DFT results

[PET-OMAD-S (machine-learned potential)] BaCd3F8 (space group Pm-3m) (remark: doubtful: the cell and its end members may not have kept one structure): energy relative to the composition-weighted average of CdF2 and BaF2 in their Fm-3m forms = 55.91 meV atom⁻¹
[PBE] marshite (CuI): VRH shear modulus G = 14.39 GPa, Young's modulus (Voigt–Reuss–Hill average) = 38.38 GPa, C11 = 49.63 GPa, C12 = 32.86 GPa, C44 = 20.66 GPa, Poisson's ratio ν_H in the Hill approximation = 0.334; vs expt.: C11 = 45.1 GPa (sphalerite), C12 = 30.7 GPa (sphalerite), C44 = 18.2 GPa (sphalerite)
[r2SCAN] hcp La, at a pressure of 2 GPa: ρλ figure of merit for c-axis transport = 7.446 10⁻¹⁶ Ω m²
[PBEsol] beryllium tin sulfide BeSnS2 (space group P-4m2, No. 115) (remark: doubtful: the cell is unstable against strain in DFT): C11 = 77.38 GPa, C12 = 20.67 GPa, C13 = 48.78 GPa, C33 = 134.9 GPa, C44 = -72.67 GPa